formula  method  result
Σ5 twist (100) grain boundary in Cu with S in hole 2 and S in hole 3 and C for its roomy atom and its tight atom taken out  r2SCAN+rVV10 (VASP, on a learned potential's structure, mesh ang: 32)  segregation energy per defect -0.25 eV
substitutional P on Si site 3 (4 Ti and 2 Si neighbors) in layer 1 of the a-Ti0.50Si0.50/Si interface (sample 7)  HSE06 + SOC  E_seg relative to the bulk -1.42 eV; change in electron Schottky barrier height -0.06 eV
insertion of Al(SiH3) into the H3C–SiH3 bond  CCSD(T) (PySCF, basis: cc-pwCVTZ, core: correlated)  singlet–triplet splitting of the attacking species 141.36 kJ mol⁻¹
oxygen on a monolayer of Al on Ag on Au(111)  RPA (VASP, free layers: 2, k points: 12, layers: 4)  oxygen adsorption energy (θ = 1/4 ML) -4.44 eV